First-principles data

Compound; Symmetry; Case; observed; Method; Remark; Result
monoclinic NbWS2Se2; #6; -; -; PBE+D3(BJ); -; N(E) within ~0.2 eV of EF 0.404 states/eV per atom
Ru5Rh2; C2/m; (100) surface, 13.2 Å film; -; r²SCAN; -; calculated energy band gap 0.0 eV
hexagonal CaAgAs; #194; (11-20) facet, thickness t = 6.6 Å; -; r²SCAN; -; "average nearest-neighbor distance 2.702 Å; film thickness (nucleus to nucleus) 4.922 Å; minimum distance between any two atoms 2.534 Å"
hexagonal Ba3ZrRu2O9; #194; neutral Ru vacancy, 30-atom supercell, referenced to the pure elements; -; MACE-MPA-0 (machine-learned potential); -; ΔEf 3.4 eV
hexagonal WMoSe4; #187; neutral Mo-on-W antisite, 24-atom supercell, referenced to the pure elements; -; PBE+D3(BJ); -; ΔEf -0.4 eV
tetragonal LiCuS; #131; (101) facet, thickness t = 12.7 Å; -; PBEsol; -; electron affinity (EA) 2.7 eV
alpha-Ga2O3; R-3c; -; smallest direct gap = 5.3 eV (α (corundum)); HSE06@PBE; -; calculated minimum direct energy gap 4.174 eV
2H-SiC; #186; Bi on the Si site, substituted fraction x = 1/18; -; PBE; -; "unit-cell parameter a 3.136 Å; unit cell dimension c 5.139 Å; average of the 4 shortest interatomic distances from the doping site 2.238 Å; relative variation of the volume per atom 4.199 %"
HfZrO4; I41/a; (110) surface, 7.1 Å film; -; PET-MAD-S 1.6 (machine-learned potential); -; E_surf 1.2 J m⁻²
tetragonal AlB2P3; #119; -; -; MACE-MPA-0 (machine-learned potential); -; atomic volume 14 Å3/atom
rhombohedral Al2PAs; #160; (11-20) facet, thickness t = 9.9 Å; -; PBEsol+D3(BJ); doubtful: it includes the strain energy of another functional's geometry; E_surf 1.1 J m⁻²
Fe2Ni; -; (10-10) film, about 10 Å thick ({211} on the underlying cubic axes), with Mn for the outermost Fe; -; PW91; -; calculated energy band gap 0.0 eV
trigonal CoRhAl; #156; (11-20) facet, thickness t = 4.0 Å; -; revPBE; -; electron work function 4.1 eV
ScSbSe2Te; R3m; sheet, 1 layer; -; PBE+D3(BJ); -; energy of cleavage 0.6 J m⁻²
orthorhombic Ti2NbCo8Al; #25; Ni on the Co site (site 2 of 4), substituted fraction x = 1/16; -; r²SCAN; doubtful; "N(E) within ~0.4 eV of EF 1.036 states/eV per atom; degree of spin polarisation around EF -27.69 %; total magnetization of the cell 17.86 μ_B; maximum site-projected spin moment 1.615 μ_B"
orthorhombic LaMnSi2; #63; (001) facet, thickness t = 6.0 Å; -; PBE; -; electron work function 3.5 eV